Compound, Space group, Case, Theory, Remark, Result
Ir, Fm-3m, "(111) cleavage with Al replacing Ir atoms at the fracture plane, 3.91 Al atoms/nm² (1 per 4 primitive in-plane cells), charge-neutral supercell, cleavage plane between atomic layers 2.22 Å apart, Al in the crystal prior to cleavage", r²SCAN, -, net Bader charge of aluminum 2.25 e; d_min(Al-Ir) 2.715 angstrom; length increase ΔL perpendicular to the sheet 0.01 angstrom
an extra Al atom in amorphous As2Se3, -, "charge +1, mean over cells", r²SCAN, a learned potential made the glass; the guest binds to a flaw of the glass in some cells, Bader charge of Al at the start of migration 2.20 e; total spin magnetic moment at the initial NEB endpoint 0.0 μB; shortest interatomic distance to Al in the initial state of migration 2.38 angstrom; strain energy of the amorphous host at the initial state of the hop 1.98 eV
bare (0001) surface of α-Al2O3, -, "surface Al atom (bonded to 3 O, and to Se of the adsorbate; 0.3 Å above the adsorbate-free surface's top heavy atom) beside intact adsorbed H2Se, θ = 0.73 nm⁻²", r2SCAN on r2SCAN+rVV10 geometries, "at best metastable, as a reacted form is lower", ground-state QTAIM charge of Al 2.44 e; q_Bader(Al) with the core hole (hole charge included) 2.76 e
partially F-terminated AlN(0001) (three F to every four top Al atoms), -, "surface Al atom (bonded to 3 N, and to Cl of the adsorbate; 1.7 Å below the adsorbate-free surface's top heavy atom) beside intact adsorbed HCl, θ = 1.00 nm⁻²", r2SCAN on r2SCAN+rVV10 geometries, "the slab has an unscreened polarization field; at best metastable, as a reacted form is lower; a bond of the surface opens", ground-state QTAIM charge of Al 2.40 e; q_Bader(Al) with the core hole (hole charge included) 2.63 e
diamond-cubic Ge, -, "bismuth–aluminum complex (Bi_Ge–Al_Ge), at the measured lattice, charge 0, atom: Al with 3 Ge at 2.42 Å and 1 Bi at 2.68 Å, part of the defect", r²SCAN, -, Al Bader charge q (ground state) 1.80 e
wurtzite GaN, P63mc, "lithium–aluminum complex (Li_Ga–Al_Ga), charge -2, atom: Al with 4 N at 1.82 to 1.91 Å, part of the defect", r²SCAN, -, Al Bader charge q (ground state) 2.41 e
bare Al(111), -, "surface Al atom (bonded to 9 Al, and to N of the adsorbate; 0.2 Å above the adsorbate-free surface's top heavy atom; one of 2 alike) beside the adsorbed product of the step N2H4 → NH2* + NH2* (N2H4 dissociates at its N-N bond), coverage 0.91 per nm²", r2SCAN on r2SCAN+rVV10 geometries, the product may have lower forms, ground-state QTAIM charge of Al 0.64 e; q_Bader(Al) with the core hole (hole charge included) -0.60 e
NTa, P-62m, aluminum on the nitrogen site (Al_N), r²SCAN, -, net Bader charge of aluminum 1.41 e; Al magnetic moment 0 μB; relaxation volume ΔV_rel 14.6 Å^3; d_min(Al-Ta) 2.29 angstrom; d_min(Al-N) 2.84 angstrom